Computed values

Task: estimate the PBE result for the Co-Ni-Al compound CoNiAl (P3m1).
Answer: density of states within about 0.2 eV of the Fermi energy 1.039 states/eV per atom, average Fermi velocity 2.153 10⁵ m/s, spin polarisation in the vicinity of the Fermi level -37.08 % and maximum local spin moment 1.164 Bohr magnetons

Task: estimate the PBE result for the titanium vanadium oxide TiVO₄ (Cmmm).
Answer: density of states within about 0.2 eV of the Fermi energy 0.491 states/eV per atom, spin polarisation in the vicinity of the Fermi level 99.81 % and maximum local spin moment 0.946 Bohr magnetons

Task: estimate the r²SCAN result for a (11-20) slab of Ti₄Al₂CN (P-3m1) (7.6 Å film).
Answer: density of states within about 0.2 eV of the Fermi energy 0.671 states/eV per atom

Task: estimate the rVV10 result for Fe₂SSe (P2₁/m) (remark: doubtful).
Answer: density of states within about 0.2 eV of the Fermi energy 0.646 states/eV per atom

Task: estimate the PBEsol result for the Pt-Hg-Sn compound PtHgSn (F-43m).
Answer: density of states within about 0.2 eV of the Fermi energy 0.458 states/eV per atom and average Fermi velocity 9.007 10⁵ m/s

Q: What does LDA give for a (001) slab of TiGeSi (C2/c) (8.7 Å film)?
A: The density of states within about 0.2 eV of the Fermi energy is 0.767 states/eV per atom.

Task: estimate the PBE result for a (11-20) slab of α-tungsten carbide (7.3 Å film).
Answer: density of states within about 0.2 eV of the Fermi energy 0.404 states/eV per atom

Task: estimate the WC result for Mn2CuAl (Pmmm).
Answer: density of states within about 0.2 eV of the Fermi energy 0.812 states/eV per atom, average Fermi velocity 3.132 10⁵ m/s, spin polarisation in the vicinity of the Fermi level -30.01 % and maximum local spin moment 2.583 Bohr magnetons

Task: estimate the revPBE result for a (110) slab of fluorite-type cobalt disilicide (9.4 Å film).
Answer: density of states within about 0.2 eV of the Fermi energy 0.563 states/eV per atom

Task: estimate the SCAN result for a (001)-oriented slab of titanium disilicide (about 9 Å thick, with Hf for the outermost Ti).
Answer: density of states within about 0.2 eV of the Fermi energy 0.541 states/eV per atom

Q: What does PBE give for a (110) slab of Ti-V-Mn-Co compound TiVMnCo (P4mm) (4.1 Å film)?
A: The density of states within about 0.2 eV of the Fermi energy is 1.250 states/eV per atom, the spin polarisation in the vicinity of the Fermi level is -26.25 % and the maximum local spin moment is 1.304 Bohr magnetons.

Task: estimate the PBEsol result for anti-CdI2-type dititanium oxide.
Answer: density of states within about 0.2 eV of the Fermi energy 0.367 states/eV per atom and average Fermi velocity 3.725 10⁵ m/s